DFT results

r²SCAN gives a neutral Yb vacancy in YbRu2Ge2 in I4/mmm (25-atom cell, from the pure elements) (remark: doubtful) a defect formation energy of 4.19 eV. GGA-PBEsol gives Ba2VO4(001) surface in I4/mmm, No. 139 (6.6 Å thick) a magnetic moment of 0.10 μB per atom. GGA-PBEsol gives Co5NiGa6 in Cmmm, No. 65 (remark: without LO-TO splitting) a highest-frequency Γ mode without LO–TO splitting of 272 1/cm. HSE predicts that a (110) film of ZrPd2In (about 9 Å thick, with Mg for the outermost In) has an electronic DOS in a window of about ±0.2 eV centered on the Fermi energy of 0.507 states/eV per atom. DFT-LDA gives La2IrGe3 in Fmmm, No. 69 an electronic DOS in a window of about ±0.4 eV centered on the Fermi energy of 0.502 states/eV per atom. GGA-PBEsol gives CdAtCl in C2, No. 5 a crystal density of 5.115 g/cm3, a ⟨dNN⟩ of 2.617 angstrom, an average nearest-neighbor distance around At (CN = 2) of 2.843 angstrom and an average nearest-neighbor distance around Cl (CN = 2) of 2.505 angstrom. DFT-LDA gives ScNbCo2Sb2(110) surface in Pmn2_1, No. 31 (11.3 Å thick) (remark: doubtful: it includes the strain energy of another functional's geometry) a surface formation energy of 2.40 J/m2. r2SCAN+SOC gives a neutral W(Mo) center (site 2 of 2) in TaWMo2N4 in C2, No. 5 (24-atom supercell) an electronic DOS in a window of about ±0.4 eV centered on the Fermi energy of 0.493 states/eV per atom. PET-OMat-S (machine-learned potential) gives Co2PdNi in I-4m2, No. 119 an average volume per atom of 12.1 Å3/atom. DSH+SOC predicts that a Sn(Ge) center (site 2 of 2) in Ag4CdGe2S7 in Cc, No. 9 (1 of 4 replaced) has a computed largest spacing between adjacent energy levels near the Fermi level of 2.181 eV and a computed highest occupied to lowest unoccupied eigenvalue gap of 2.181 eV. AM05 predicts that a neutral Vac(Cd) center in ordered Mg0.75Cd0.25Se in P-43m, No. 215 (32-atom supercell) has a net spin magnetic moment per cell of 2 Bohr magnetons and a largest atomic spin magnetic moment of 0.224 Bohr magnetons. r²SCAN predicts that a neutral Rh(Ti) center in TiRhCo4 in F-43m, No. 216 (24-atom supercell) (remark: doubtful) has an electronic DOS in a window of about ±0.4 eV centered on the Fermi energy of 0.907 states/eV per atom, a spin polarization P close to the Fermi level of -59.49 %, a net spin magnetic moment per cell of 29.81 Bohr magnetons and a largest atomic spin magnetic moment of 1.886 Bohr magnetons. r²SCAN gives a Se(As) center (next to 3 Al and 1 In) in ordered In0.625Al0.375As0.25Sb0.75 in Pm, No. 6 (1 of 4 replaced) a cell parameter a of 9.008 angstrom, a cell length b of 4.492 angstrom, a c of 12.43 angstrom, a mean dopant–neighbour distance over the 4 closest atoms of 2.684 angstrom and a change in average atomic volume of 0.980 %. r²SCAN predicts that MgRh3Zn2O8 in R-3m has a cell parameter a of 6.055 angstrom and a c of 14.33 angstrom. optB88-vdW gives ordered Ga0.8Al0.2As(100) surface in Imm2, No. 44 (4.0 Å thick) (remark: doubtful: it includes the strain energy of another functional's geometry) a surface formation energy of 0.65 J/m2. r2SCAN+SOC predicts that W5Ag in Cmmm, No. 65 has a computed energy gap of 0.00 eV. r²SCAN predicts that a neutral Sc-on-Pd antisite (site 1 of 5) in Sc3NbPd12 in P4/mmm (32-atom cell, from the pure elements) has a defect formation energy of 1.11 eV. HSE gives a neutral Ir vacancy (site 1 of 3) in RuIr3 in C2/m (32-atom cell) an electronic DOS in a window of about ±0.4 eV centered on the Fermi energy of 0.730 states/eV per atom. PET-OMat-S (machine-learned potential) gives ZrMo2N3 in P63/mcm a shear modulus (VRH average) of 156.4 GPa, an isotropic Young's modulus in the Voigt–Reuss–Hill (VRH) scheme of 397.4 GPa, a c11 of 410.6 GPa, a c12 of 184.1 GPa, a c13 of 208.9 GPa and a c33 of 633.8 GPa. GGA-PBEsol predicts that MgNiP in P4/nmm has an electronic DOS in a window of about ±0.2 eV centered on the Fermi energy of 0.507 states/eV per atom, a shear modulus (VRH average) of 59.54 GPa, an isotropic Young's modulus in the Voigt–Reuss–Hill (VRH) scheme of 152.2 GPa, a c11 of 191.5 GPa, a c12 of 61.22 GPa and a c13 of 81.36 GPa. rev-vdW-DF2 gives a Se(Te) center in K2Pd3Te4 in Fmmm, No. 69 (1 of 16 replaced) a computed highest occupied to lowest unoccupied eigenvalue gap of 0.134 eV. DFT-LDA gives Y2FeAl4Ga2 in I4/mmm, No. 139 an electronic DOS in a window of about ±0.4 eV centered on the Fermi energy of 0.528 states/eV per atom, a spin polarization P close to the Fermi level of -21.21 %, a largest atomic spin magnetic moment of 0.716 Bohr magnetons, a spin-orbit-induced magnetic anisotropy energy (positive for an easy axis) of 0.002 meV/atom, a magnetocrystalline anisotropy energy density (positive for an easy axis) of 0.017 MJ/m³ and a mL (most magnetic element) of 0.049 Bohr magnetons. r²SCAN predicts that a neutral Vac(Ag) center (site 5 of 5) in Ag14InSn in P4/mmm, No. 123 (32-atom supercell) has an electronic DOS in a window of about ±0.4 eV centered on the Fermi energy of 0.283 states/eV per atom. HSE predicts that a Ga(Sn) center in SnSi5C6 in P-4m2, No. 115 (1 of 4 replaced) has a computed largest spacing between adjacent energy levels near the Fermi level of 1.582 eV and a computed highest occupied to lowest unoccupied eigenvalue gap of 0.000 eV.